First-principles data

[r²SCAN+rVV10] non-crystalline La0.53Si0.3Ta0.17O1.82 (remark: a learned potential made the glass): harmonic specific heat at 500 K = 0.435 J/(g K), harmonic specific heat at 600 K = 0.451 J/(g K)
[r²SCAN+rVV10] non-crystalline Si0.61Al0.3Ge0.09O1.85 (remark: a learned potential made the glass): harmonic specific heat at 500 K = 0.925 J/(g K), harmonic specific heat at 600 K = 0.983 J/(g K)
[r²SCAN+rVV10] non-crystalline Si0.56La0.3Ti0.14O1.85 (remark: a learned potential made the glass): harmonic specific heat at 100 K = 0.213 J/(g K), harmonic specific heat at 150 K = 0.315 J/(g K), harmonic specific heat at 200 K = 0.395 J/(g K), harmonic specific heat at 250 K = 0.459 J/(g K), harmonic specific heat at 300 K = 0.511 J/(g K), harmonic specific heat at 400 K = 0.585 J/(g K)
[r²SCAN+rVV10] non-crystalline Hf0.62La0.38O1.81 (remark: a learned potential made the glass): harmonic specific heat at 500 K = 0.332 J/(g K), harmonic specific heat at 600 K = 0.341 J/(g K)